aqueous conversion of [Zr(C3H3O4)(OH)(H2O)5]²⁺ (dodecahedral, singlet, ligand bound by 2 carboxyl O, protonated at carboxyl O) to [Zr(C3H3O4)(OH)(H2O)5]²⁺ (capped octahedral, singlet, ligand bound by 1 carboxyl O, protonated at carboxyl O), ligand, in any protonation state: malonate / LC-ωPBE-D3(BJ)/SMD//B3LYP-D4 with no outer waters (remark: not checked against measurements) / standard ΔG at 25 °C 4.4 kJ mol⁻¹
low-density amorphous InGaZnO4 (5.53 g/cm³), Ga atom (bonded to 4 O; 3.09 Å from the defect) at an O vacancy holding one H (charge +1; as H on metal; the missing O was bonded to 1 In, 1 Ga and 1 Zn; nearest metals Ga at 1.7 Å, Zn at 2.0 Å, In at 2.3 Å, Ga at 2.8 Å and Ga at 3.3 Å) / r²SCAN (remark: not checked against measurements; a learned potential made the glass; includes a lasting rearrangement of the glass; without the cell's charged background, about 0.2 eV higher per unit of positive charge; with the core hole its sign may differ) / initial-state ΔBE(Ga 1s) vs. the Ga mean in the defect-free film 0.09 eV / initial-state Ga 1s core-level binding energy shift relative to the same atom in the defect-free structure 0.11 eV
alpha-GaN, F-Al pair (F_N–Al_Ga), global-minimum configuration found for each charge state / HSE (remark: not checked against measurements) / algebraically smallest eigenvalue of Pij, the elastic dipole tensor, in the 0 charge state (positive if the crystal expands) -4.6 eV / intermediate eigenvalue of the elastic dipole tensor in charge state 0 (positive for lattice expansion) 5.4 eV / maximum eigenvalue of the elastic dipole tensor Pij for q = 0 (positive = expansive) 13.5 eV
the gas-phase reaction GeH3(OH) → GeH2 + H2O / transition-state theory on ωB97M-V//PBE0-D3(BJ) (remark: not checked against measurements) / common logarithm of the unimolecular rate coefficient in the high-pressure limit (s⁻¹), 200 °C -13.5 / common logarithm of the unimolecular rate coefficient in the high-pressure limit (s⁻¹), 300 °C -8.8 / common logarithm of the unimolecular rate coefficient in the high-pressure limit (s⁻¹), 400 °C -5.5
BiCl3 adsorbed on α-cristobalite SiO2(101) with 4.9 single silanols per nm², coverage 0.61 per nm², intact / rev-vdW-DF2//r2SCAN+rVV10 (remark: the same calculation in r2SCAN+rVV10 missed its lab check) / adsorption energy, negative when adsorption is favourable -0.86 eV
alpha-Ti (space group P63/mmc), Zn on Ti's site / RPBE (remark: the same calculation in PBEsol missed its lab check) / V_rel -3.4 Å3 / slope of the defect formation energy versus biaxial strain in the (001) plane (tensile positive) 42 meV/% / strain derivative of the defect formation energy under uniaxial tension along [100] 13 meV/%
P_Mo at the (114)[1-10] symmetric tilt grain boundary in C11b MoSi2, A = 0.81 nm² per solute / GGA-PBEsol (remark: not checked against measurements; the solute relaxes over 1 Å off that site) / segregation energy at the most stable site, relative to a substitutional site in bulk MoSi2 (negative = favorable segregation) -2.58 eV
m-HfO2, vacancy-In pair (V_O–In_Hf), charge -2, spin 1/2, on the O site with 3 Hf at a mean 2.08 Å, about C1 symmetry, nucleus: In with 3 O at 2.17 to 2.36 Å, part of the defect, 3.06 Å from the atom with the most spin / HSE (remark: the isotropic part lacks core polarization) / isotropic hyperfine coupling constant a_iso for ¹¹⁵In -323 MHz / axial component of the ¹¹⁵In hyperfine tensor, (A∥ − a_iso)/2 16.5 MHz
amorphous In-Ga-Zn-O (In:Ga:Zn = 5:1:3), O atom (bonded to 1 In and 2 Zn; to 1 In and 3 Zn without the defect; 3.13 Å from the defect) at interstitial H (charge -1; as H on metal; nearest metals Zn at 1.7 Å, In at 2.0 Å, In at 3.0 Å, Zn at 3.1 Å and In at 3.5 Å) / r²SCAN (remark: such values missed their lab check; a learned potential made the glass; usually not the lowest form at this charge) / ¹⁷O quadrupolar coupling constant C_Q 2.77 MHz / quadrupolar asymmetry parameter ηQ 0.50
amorphous In-Ga-Zn oxide (In:Ga:Zn = 4:2:3), O atom (bonded to 2 In and 1 Zn; 2.38 Å from the defect) at an O vacancy holding one H (charge -1; as H on metal; the missing O was bonded to 3 In and 1 Zn; nearest metals In at 1.9 Å, In at 2.2 Å, In at 2.2 Å, In at 2.4 Å and Zn at 2.9 Å) / r²SCAN (remark: not checked against measurements; a learned potential made the glass; it may ionize in a larger cell; metals trap two of the electrons, and in HSE06 such forms are almost never as stable as charge +1; without the cell's charged background, about 0.2 eV higher per unit of positive charge; with the core hole its sign may differ) / initial-state ΔBE(O 1s) vs. the O mean in the defect-free film -0.14 eV / initial-state O 1s core-level binding energy shift relative to the same atom in the defect-free structure 0.41 eV
Ni3Sn-type ZrNi3, r2SCAN-optimized geometry / r2SCAN + SOC + Boltzmann transport with a constant relaxation time (remark: the same calculation in r2SCAN missed its lab check on Hall coefficients for a constant mean free path; a component's sign depends on the scattering that is assumed; so anisotropic that a polycrystal's value can lie far from the mean) / normal Hall coefficient at 295 K (low field along a, negative for n-type conduction) 15.8 ×10⁻¹⁰ m³/C / low-field ordinary RH (295 K, H ∥ c) 51.5 ×10⁻¹⁰ m³/C / directional mean of the ordinary Hall coefficient for ωcτ ≪ 1 at 295 K (RH < 0 for electrons) 27.7 ×10⁻¹⁰ m³/C
reaction Me-amd* + O* → CH3NC(CH3)NCH2* + OH* on Ru(0001), Me-amd: N,N'-dimethylacetamidinate / r2SCAN+rVV10//rev-vdW-DF2 (remark: the same calculation in rev-vdW-DF2 missed its lab check) / activation barrier with respect to the separately adsorbed reactants 1.42 eV
alpha-Al2O3 (space group R-3c), C on Al's site next to interstitial H, charge 0, C3 symmetry, local vibrational mode: the 3rd highest of 4 / r²SCAN (remark: its lab check passed, but had no case like this) / vibrational frequency in the harmonic approximation 1023 cm⁻¹ / harmonic vibrational frequency of the deuterated defect (H → D) 1001 cm⁻¹ / vibrational frequency in the harmonic approximation with the defect's C labelled as ¹³C rather than ¹²C 1001 cm⁻¹
Cu on Pt's site in free-standing monolayer 1T-PtSe2 / HSE (remark: such values missed their lab check) / acceptor level (0/-) above Ev 0.97 eV / acceptor level (0/-) below Ec 1.01 eV / charge-state transition energy E(0/-1) on the absolute vacuum scale -5.17 eV / double acceptor level (-/2-) above Ev 2.25 eV / double acceptor level (-/2-) below Ec -0.27 eV / charge-state transition energy E(-1/-2) on the absolute vacuum scale -3.88 eV
gas-phase dissociation SiPhCl2 → SiCl2 + Ph / ωB97M-V//ωB97X-D3(BJ) (remark: not checked against measurements) / 0 K bond dissociation energy 2.33 eV
c-Si, Rh interstitial (Rh_i), spin magnetic moments of 2 and 1 μB in charge states +1 and 0, respectively / HSE06 + one-dimensional multiphonon theory (remark: from an extrapolated curve; such values missed their lab check badly, and real capture can be far faster) / hole trapping cross-section at 300 K, direct multiphonon mechanism, trap charge 0 before capture 1.4e-14 cm² / hole trapping cross-section at 150 K, direct multiphonon mechanism, trap charge 0 before capture 1.1e-14 cm² / hole trapping cross-section at 450 K, direct multiphonon mechanism, trap charge 0 before capture 1.3e-14 cm² / direct multiphonon hole capture coefficient at 300 K for the defect in charge state 0 2.1e-07 cm³/s / Ea(σp) near 300 K, q = 0 before capture 0.00 eV
P at the coincidence interface of Mo(110) with β-Si3N4(0001), one solute atom per 1.05 nm², matched at 15:2 surface cells, rotated by 19.5°, Si3N4 strained by 3.6% and 1.5% / r²SCAN (remark: not checked against measurements; an idealized interface, with no sites tried inside the Si3N4; the fracture surfaces are metastable; includes a transfer of charge that parted faces wouldn't have) / fracture-surface segregation energy of a solute from a substitutional site in bulk Mo to the Si3N4 fracture surface, negative if bound -1.09 eV
isolated system of one neutral neon atom and one neutral nickel atom, classical trajectories on the repulsive branch of the lowest potential curve found, at the stated c.m. energy / scalar-relativistic PBE0 (remark: not checked against measurements) / MTCS at 100 eV 2.50 Å² / MTCS at 300 eV 1.42 Å² / MTCS at 1000 eV 0.678 Å² / MTCS at 3000 eV 0.315 Å²
adsorbed SiHC(CH3)(NCH3)2 on Co(0001) / rev-vdW-DF2 (remark: some starts fell apart, so it may be short-lived) / nearest-neighbour N_ads–Co_surf distance 1.97 Å / nearest-neighbour Si_ads–Co_surf distance 2.25 Å / nearest-neighbour H_ads–Co_surf distance 1.67 Å / longest C-N bond length in the adsorbate 1.51 Å / C–C bond length in the adsorbate 1.53 Å / d_C–Si of the adsorbed species 2.09 Å
reaction Al(N(CH3)2)(EtCp)* → Al(N(CH3)2)* + (EtCp)* on Al/Ni-terminated NiAl(110) / harmonic transition-state theory on rev-vdW-DF2 (remark: this method missed its lab check on barriers; no saddle, as the path falls straight to the products) / decadic logarithm of the forward rate coefficient in s⁻¹ at 200 °C 2.1 / decadic logarithm of the forward rate coefficient in s⁻¹ at 300 °C 4.1 / decadic logarithm of the forward rate coefficient in s⁻¹ at 400 °C 5.5 / base-10 logarithm of the per-site reverse rate constant in s⁻¹ at 300 °C and unit coverages 8.9
an isolated pair of neutral Rh and I atoms, lowest electronic state found, relative to the separate atoms / scalar-relativistic LDA (remark: not checked against measurements) / interaction energy at a separation of 0.8 Å 652.5 eV / interaction energy at a separation of 0.9 Å 410.3 eV / interaction energy at a separation of 1 Å 263.3 eV / interaction energy at a separation of 1.1 Å 168.6 eV / interaction energy at a separation of 1.2 Å 107.3 eV / interaction energy at a separation of 1.3 Å 68.02 eV
SnO2 (P42/mnm) with H on 3.12% of the O sites (1.7×10²¹ cm⁻³), periodic array of neutral dopants, at the undoped r2SCAN lattice, no spin-orbit coupling / LAK on r2SCAN geometries (remark: not checked against measurements; the mass is rough, as the band is strongly mixed) / doped-to-undoped band velocity ratio at the Fermi surface, corrected for supercell band folding 0.71
amorphous Ga2O3, O atom (bonded to 3 Ga at 1.86 to 1.94 Å) (the 3rd highest in coupling of 3 such), defect-free, quenched sample 2 / r²SCAN (remark: such values missed their lab check; a learned potential made the glass) / ¹⁷O quadrupolar coupling constant C_Q 5.70 MHz / quadrupolar asymmetry parameter ηQ 0.34
the gas-phase reaction ReCp(CO)2(NCMe) → ReCp(CO)2 + MeCN, NCMe: acetonitrile / PBE0-D3(BJ) (remark: not checked against measurements) / bond dissociation energy at 298 K (as an enthalpy) 183.8 kJ mol⁻¹ / reaction entropy change at 298 K, 1 bar 144 J/(mol K)
amorphous In-Ga-Zn-O (In:Ga:Zn = 2:3:1), interstitial H (charge +1) / r²SCAN (remark: not checked against measurements; a learned potential made the glass; without the cell's charged background, about 0.2 eV higher per unit of positive charge; with the core hole its sign may differ; some sites include a lasting rearrangement of the glass) / O 1s core-level shift ΔEB in the initial-state approximation, averaged over O within 4 Å of the defect excluding hydroxyl groups and referenced to those atoms without the defect (mean value for 8 sites) 0.14 eV / initial-state O 1s BE shift (avg. over non-OH O within 4 Å of the defect vs. same atoms without it, min. of 8 sites) 0.00 eV / maximum over 8 defect sites of the mean initial-state O 1s core-level binding-energy shift of non-hydroxyl O atoms within 4 Å of the defect, relative to the same atoms without the defect 0.25 eV
amorphous InZnO_x (In/Zn = 1/1), O atom (bonded to 1 In and 3 Zn; 3.36 Å from the defect) at an O vacancy holding two H (charge +2; as one H on metal and a hydroxyl; the missing O was bonded to 3 In and 1 Zn; nearest metals Zn at 1.9 Å, In at 2.2 Å, In at 2.2 Å, In at 2.7 Å and Zn at 3.3 Å) / LAK on r2SCAN geometries (remark: such values missed their lab check; a learned potential made the glass; the structure isn't a minimum in HSE06) / ¹⁷O quadrupolar coupling constant C_Q 2.26 MHz
Mo(C6H6)2/Mo(110), clean surface, associative (non-dissociative) adsorption at 0.89 nm⁻² / r2SCAN+rVV10 (remark: partly dissociated, with a bond stretched by over 18%; at best metastable, as a reacted form is lower in r2SCAN+rVV10) / net atoms-in-molecules (Bader) charge on the adsorbate -1.54 e / change in surface work function due to the adsorbate -1.58 eV
AlN(10-10)-supported Ti_4 cluster (bare support), lowest-lying isomer found, unreacted with the support / r2SCAN+rVV10 (remark: this method missed its lab check; the flat form isn't level) / binding energy per atom relative to isolated adatoms (positive = bound) 0.40 eV / energy to remove one atom from the cluster as an isolated adatom 0.72 eV / formation energy per atom with respect to bulk metal 0.83 eV / binding energy per atom relative to free atoms (positive = bound) 4.05 eV
bare (101) surface of anatase TiO2, etch step SOCl2(g) → Cl (on 1 Ti) + SOCl (on 1 O and 1 Ti) (SOCl2 breaking its S-Cl bond), cell area 1.16 nm² / rev-vdW-DF2//r2SCAN+rVV10 (remark: not checked against measurements) / E(TS) − E(adsorbed reactants) 0.39 eV / transition-state energy relative to the separated reactants -0.31 eV / reverse activation barrier 0.74 eV / effective activation energy Ea,eff (greatest rise from any state to any later state) 0.39 eV
cyclo[C(O)CCHCH2CCHCHCH2]_ads → cyclo[CCCH2CHCHCCH2CH]_ads + O_ads at the rhodium (211) surface / r2SCAN+rVV10//rev-vdW-DF2 (remark: not checked against measurements; the slab's lower magnetic state isn't used) / reaction energy at infinite separation of the adsorbed species 0.00 eV
one Cl atom replacing one O atom in amorphous Ga-Zn oxide (Ga:Zn atomic ratio 1:1), O site, original bond lengths 1.79 Å (Ga), 1.90 Å (Zn), 1.95 Å (Zn), Fermi energy at the CBM, relative to ½Cl2 and ½O2 / DD-PBE0 (remark: a learned potential made the glass; not checked against measurements; one site in one model; the ion has left its site, so it's more like an interstitial near a neutral vacancy) / ΔEf (charge -1) 1.21 eV
hydroxylated MgO(111), with 13.1 bridging OH per nm², band of the rock of CH3 bonded to Si (the 2nd highest in wavenumber of 3 such; 2 modes per cell) at the reacting site after the step O-H* + SiMe3(NMe2) → O-SiMe3* + HNMe2, 0.9 nm² cell / r2SCAN+rVV10 (remark: not checked against measurements; the product may have lower forms) / IR intensity per cell with the field normal to the surface 0.0 km/mol